DFT results

Compound  Symmetry  Case  Theory  Remark  Binding energy of one added H atom [eV]  Volume that one added H atom takes up [Å³]  Change of the cell's net moment with one H atom added [μB]
cubic Ga1 Ni4 Si7  P-43m  H<sub>i</sub>  GGA-PBEsol  -  -1.35  4.8  0.00
tetragonal Mg2 Sb2 Si1 Te1  I-4m2  H<sub>i</sub>  r²SCAN+rVV10  -  -0.58  5.7  0.00
ScHf3N4  Pm-3m  interstitial H  r²SCAN  -  -1.53  3.3  0.00
orthorhombic Au3 Er1  Pmmn  H<sub>i</sub>  r²SCAN  4f moments left out  -0.51  4.5  0.00